First-principles data

PtAu3In2(100) surface in C2/m, monoclinic, slab thickness = 19.0 Å by DFT-r2SCAN -> density of states within about 0.2 eV of the Fermi level 0.296 states/eV per atom
BaCoO2 in P3121, (10-10) surface, 16.4 Å film by DFT-r2SCAN -> ionization energy 2.74 eV
ScTiRh in P4/nmm, tetragonal, Ir_Rh center, 1/8 substitution by r2SCAN+rVV10 -> density of states within about 0.4 eV of the Fermi level 0.835 states/eV per atom
TiSn2Pt2Se10 in P3m1, trigonal, In_Pt center (site 1 of 2), 1/6 substitution by r2SCAN+rVV10 -> calculated gap between filled and empty levels 0.000 eV
BeZn3Te4 in I-42m, tetragonal by r2SCAN+D3(BJ) -> volume 26.5 Å³/atom
Pd2Te3 in R-3m, rhombohedral by DFT-PBEsol -> density of states within about 0.4 eV of the Fermi level 0.536 states/eV per atom
La3B4(100) surface in Immm, orthorhombic, slab thickness = 7.9 Å by DFT-r2SCAN -> mean distance to the nearest neighbour 2.061 Å, distance between the film's outermost nuclei 7.281 Å, shortest distance between two atoms 1.557 Å
Mg4ScZn5(110) surface in P4/mmm, tetragonal, slab thickness = 9.2 Å by DFT-r2SCAN -> density of states within about 0.2 eV of the Fermi level 0.419 states/eV per atom